DFT results

compound & system & functional & remark & F 1s core ionization energy (relative to the vacuum level of the surface with no adsorbate, calibrated using one experimental peak) [eV] \\
\hline
fluorinated monoclinic HfO2(-111), with 18.3 F per nm² & surface F atom (bonded to 2 Hf; 1.4 Å below the adsorbate-free surface's top heavy atom) beside intact adsorbed Ta(NMe2)5, coverage 0.76 per nm² & r²SCAN ΔSCF on r²SCAN+rVV10 geometries & its lab check passed, but had no case like this; the surface is metastable, as it has a lower form; a bond of the surface opens & 693.10 \\